{"compound": "In6TeSe2S12", "space_group": "I4/m", "method": "HSE06", "energy of mixing ΔE_mix (reference states: In2TeS4 and In2SeS4, both in space group I4/m) [meV per atom]": 3.243}
{"compound": "In6Te2SeS12", "space_group": "I4/m", "method": "PBEsol", "energy of mixing ΔE_mix (reference states: In2TeS4 and In2SeS4, both in space group I4/m) [meV per atom]": 2.632, "hole effective mass (harmonic mean over directions) [m₀]": 1.363}